Simulation summary

Compound  Case  Method  Remark  Result
free-standing (101) slab of tetragonal (P42/nmc) ZrO2 with 6 cation layers  a × b × c = 3.6 × 3.6 × 5.2 Å for indexing, unterminated, 1 Hf_Zr in a 45 Å² surface cell, dopants in the central cation layers  one-shot HSE06 on r²SCAN+rVV10 orbitals and geometries  not checked against measurements  solution energy (taking up monoclinic HfO2 and giving off monoclinic ZrO2) 0.063 eV per Hf
freestanding (111) film of cubic-phase CeO2 (fluorite, space group Fm-3m) with a thickness of 6 cation layers  1 Hf_Ce in a bare 1×2 cell of 102 Å², dopants in the innermost layers  PBEsol on r²SCAN+rVV10 geometries  not checked against measurements  solution energy (taking up monoclinic HfO2 and giving off fluorite CeO2) 0.746 eV per Hf; unsigned change in vacuum-level step relative to the undoped film 0.00 eV